At the BEEF-vdW level, TiV3Pb2Ge2 [P3m1] (remark: doubtful) shows a heat of formation of 0.19 eV atom⁻¹. According to r²SCAN, K2GeBr6 [I4/m] has a heat of formation of -1.34 eV atom⁻¹. At the PBEsol+D3(BJ)-ATM level, Hf3B2N [P-3m1] shows a heat of formation of -1.04 eV atom⁻¹. According to HSE, Au3Ag4Cu2In3 [P3m1] has a heat of formation of 0.02 eV atom⁻¹. At the PET-OMat-S (machine-learned potential) level, TiNi6Ge6 [P6/mmm] shows a heat of formation of -0.32 eV atom⁻¹. According to OFR2, Zn3Sb2 [C2/m] (remark: doubtful: it includes the strain energy of another functional's geometry) has a heat of formation of -0.01 eV atom⁻¹. As measured, Zn3Sb2 (phase not stated) has a formation enthalpy of -30.5 kJ/mol (298 K). At the rVV10 level, C11H12FIN4O3 [P1] shows a heat of formation of -0.30 eV atom⁻¹. According to PET-OMat-S (machine-learned potential), SrPt2As [I-42d] has a heat of formation of -0.68 eV atom⁻¹. At the r²SCAN level, La2Mo2C3 [C2/m] shows a heat of formation of -0.33 eV atom⁻¹. According to r²SCAN, TiNb2CrN4 [R3m] (remark: doubtful: it includes the strain energy of another functional's geometry) has a heat of formation of -1.24 eV atom⁻¹. According to OFR2, Chevrel-phase Mo3Se4 (remark: doubtful: it includes the strain energy of another functional's geometry) has a heat of formation of -0.57 eV atom⁻¹. According to MACE-MPA-0 (machine-learned potential), Ge2Si5C5Sn2 [R3m] has a heat of formation of 0.37 eV atom⁻¹. At the optB88-vdW level, AuBi [P63/mmc] shows a heat of formation of 0.00 eV atom⁻¹. At the BEEF-vdW level, PdZn4 [Immm] shows a heat of formation of -0.23 eV atom⁻¹. According to rev-vdW-DF2, Pt4In3Al [I4/mmm] (remark: doubtful: it includes the strain energy of another functional's geometry) has a heat of formation of -0.42 eV atom⁻¹. At the HSE level, Ti3Si3CN5 [P3m1] (remark: doubtful: it includes the strain energy of another functional's geometry) shows a heat of formation of -0.93 eV atom⁻¹.